At the PBE0 level, Al1 O8 Sc1 Ta2 in P2 (under 12 GPa) shows a calculated smallest direct gap of 6.395 eV. At the PW91 level, Ba2ZnBi2 in Ibam (+1.5% biaxial strain in the (010) plane) (remark: doubtful: the gap is so narrow that the bands may be crossed or inverted) shows a calculated band gap of 0.0 eV. According to PET-OMat-S (machine-learned potential), C1 Re2 Sc1 Si1 in Cmcm has a volume of 15 Å³/atom. According to optB88-vdW, MgCu2SnS4 in I-4 (+1.5% uniaxial strain along [001]) has a hole mass (harmonic mean over directions) of 0.286 m_e. In the lab, CdO (Fm-3m) shows an optical gap of 2.1 eV (mostly optical values, may exceed electronic gap). At the B3LYP level, wurtzite CdO shows a calculated band gap of 1.5 eV. According to DFT-LDA, ordered Sn0.5Si0.5O2 in Pmn2_1 (+0.75% (100) biaxial strain) has a volume of 10 Å³/atom. According to BLYP, AuBiSe2 in P3m1 (remark: doubtful: it relaxed to a cell whose proportions differ from the given one's by over 8%) has a density of states within about 0.2 eV of the Fermi level of 0.279 states/eV per atom and a mean Fermi velocity of 2.079 10⁵ m/s. According to r2SCAN meta-GGA, wurtzite AlN in P63mc (+1% biaxial strain in the (0001) plane) has a strain normal to the (0001) plane of -0.560 %. At the SevenNet-l3i5 (machine-learned potential) level, ordered Cd0.5Zn0.5S in P-4m2 (-0.5% (110) biaxial strain) shows a volume of 23 Å³/atom. At the DFT (PBE) level, ordered Hg0.5Zn0.5S in P6_3mc (+2.25% [1-100] uniaxial strain, lateral dimensions fixed) (remark: doubtful: the gap is so narrow that the bands may be inverted) shows an electron effective mass of 0.05 m_e. According to DFT-LDA, Al4C2Sn in R3m has a density of states within about 0.2 eV of the Fermi level of 0.219 states/eV per atom. According to r2SCAN meta-GGA, a nanosheet of ordered In0.5Ga0.5Se (+2.25% in-plane biaxial strain) (remark: without LO-TO splitting) has a highest zone-center phonon of 259 cm-1. According to DFT (PBE), ordered Sc0.5Al0.5N in C2/m (+1.6% (010) biaxial strain) has a lattice constant a of 16.10 Å, a lattice constant b of 3.033 Å, a lattice constant c of 5.404 Å, a density of 3.991 g/cm³, a mean distance to the nearest neighbour of 2.129 Å and a shortest distance from N to its first shell of neighbours of 2.058 Å. At the DFT (PBEsol) level, Co1 Ge4 Ni3 in Pm (-1.2% (001) biaxial strain) shows a longest distance from Ge to its first shell of neighbours of 2.804 Å and a strain normal to the (001) plane of 1.436 %. According to DFT (PBE), B1 Co2 Cr1 Si1 in Cmcm has a formation energy of -0.2 eV/atom. According to DFT (PBE), Co3 Pd1 in Imm2 (spin-polarized, FM) has a lattice constant a of 2.609 Å, a lattice constant b of 8.348 Å, a lattice constant c of 4.476 Å, a density of 9.649 g/cm³ and a mean distance to the nearest neighbour of 2.527 Å.